DFT results

Crystal  Symmetry  Case  Theory  Remark  Result
O₆Pb₃Sn  No. 146  -  G0W0 with spin-orbit coupling  -  theoretical band gap 1.8 eV
RaZn7Sc16O32  P-43m  compare: mixture  PBEsol against the same mixture relaxed again  -  energy in PBEsol above the mixture of its competing phases 58 meV per atom
ErMgNi  No. 189  H interstitial defect  DFT-r2SCAN  4f moments left out  binding energy of one added H atom 0.74 eV; volume that one added H atom takes up 2.2 Å³; change of the cell's net moment with one H atom added 0.00 μB
BaIn₂Pt  No. 63  -  DFT-r2SCAN  -  shear modulus 25 GPa; Young's modulus 64 GPa
AlO₆W₂  No. 136  -  DFT-r2SCAN  -  largest atomic moment 0.16 μB; magnetisation 0.00 T; lead of parallel spins over the best other order -17 meV per magnetic atom
Al₂N₃Ti₄  No. 164  neutral Al vacancy defect  DFT-r2SCAN  -  change of the net moment by a vacancy 0.00 μB
Na₂S₃Si  No. 36  -  DFT-HSE06  -  theoretical band gap 4.2 eV
AlCu₃LiO₆Sb(111̄) surface  No. 15  -  DFT-r2SCAN  may be polar  surface energy 1.1 J/m2
Ga₂GeZr(191) surface  No. 63  -  DFT-r2SCAN  -  work function 4.2 eV
CsAgZrS3  Cmcm  -  DD-r2SCANH with spin-orbit coupling  -  excess of the least direct gap over the band gap by DD-r2SCANH 0.00 eV
BiInSe₃  No. 160  -  DFT-HSE06  -  net magnetic moment 0.0 μB/atom
O₄PbSn₂  No. 135  -  DFT-r2SCAN  -  volume 18 Å³/atom